Computed values

## α-cristobalite SiO2(101) with 4.9 single silanols per nm², band of the antisymmetric Ru-C stretch of C bonded to O and Ru (one mode per cell) at the reacting site after the step O-H* + RuCpEt(CO)2 → O-Ru(C5H5)(CO)2* + C2H6, 1.6 nm² cell
r2SCAN+rVV10 results
remark: not checked against measurements; the product may have lower forms
IR intensity per cell from the dynamic dipole normal to the surface: 1.0 km/mol